DFT results

Q: What does PBEsol0 give for AgCuHgSnTe₄ [I-4, #82]?
A: The calculated band gap is 0.75 eV.